First-principles data

According to r2SCAN + spin-orbit coupling, FeAg₂F₅ [Immm] has an orbital moments (spins along [0.04 1 0], Fe) of 0.014 μB and an orbital moments (spins along c, Fe) of 0.013 μB.

At the r2SCAN + spin-orbit coupling level, CoNi4Ru [C2/m] shows an orbital moments (spins along [0.22 0 1], Ru) of 0.036 μB and an orbital moments (spins along b, Ru) of 0.050 μB.

At the r2SCAN + spin-orbit coupling level, CoMg₂Y [Cmcm] shows an orbital moments (spins along c, Y) of -0.006 μB.

At the r2SCAN + spin-orbit coupling level, RhRu₂V₅ [I4/mmm] shows an orbital moments (spins along c, Ru) of 0.014 μB, an orbital moments (spins along c, Rh) of 0.004 μB, an orbital moments (spins along a, Ru) of 0.014 μB and an orbital moments (spins along a, Rh) of 0.006 μB.

According to r2SCAN + spin-orbit coupling, Ni₂CoNb [Amm2] has an orbital moments (spins along b, Co) of 0.039 μB and an orbital moments (spins along a, Co) of 0.039 μB.

According to r2SCAN + spin-orbit coupling, Co₂TiSc [P4/mmm] has an orbital moments (spins along c, Sc) of -0.009 μB, an orbital moments (spins along c, Ti) of -0.016 μB, an orbital moments (spins along a, Sc) of -0.008 μB and an orbital moments (spins along a, Ti) of -0.017 μB.

At the r2SCAN + spin-orbit coupling level, InFe₂Ba₃O₈ [P3̄m1] shows an orbital moments (spins along [0.50 1 −0.24], Fe) of 0.001 μB and an orbital moments (spins along a, Fe) of 0.005 μB.

At the r2SCAN + spin-orbit coupling level, Cs2CdMnCl6 [Fm-3m] shows an orbital moments (spins along c, Mn) of 0.004 μB and an orbital moments (spins along a, Mn) of 0.004 μB.